[LAK on r2SCAN geometries] amorphous InGaZnO4 quenched at 270 K/ps, O atom (bonded to 1 In, 1 Ga and 2 Zn at 1.89 to 2.35 Å), defect-free, quenched sample 2 (remark: such values missed their lab check; a learned potential made the glass): quadrupole coupling C_Q of ¹⁷O = 3.30 MHz